DFT results

HfO2 in the tetragonal P42/nmc structure with Y replacing 6.25% of the cations, charge-balanced by vacancies on 1.56% of the O sites, clamped to the polar phase's (111) plane at +2% biaxial strain, in its own lowest orientation, one quasi-random Hf30Y2O63 cell / r2SCAN+rVV10 (remark: the tetragonal cell is distorted, and is tetragonal only on average) / mean Born effective charge on Y atoms: 3.94 e / mean Born effective charge on Hf atoms: 5.16 e / mean Born effective charge on O atoms: -2.58 e